PBEsol on HSE06 geometries gives Pt_Ga in wurtzite gallium mononitride (charge +1, spin 1, about Cs symmetry, nucleus: Ga with 4 N at 1.94 to 1.95 Å, 3.28 Å from the atom with the most spin, mean of 2 alike) (remark: the ground state is unsure) a nuclear quadrupole coupling constant (NQCC) of gallium-69 of 5.79 MHz and an atomic spin population (Voronoi partitioning) of 0.010 electrons.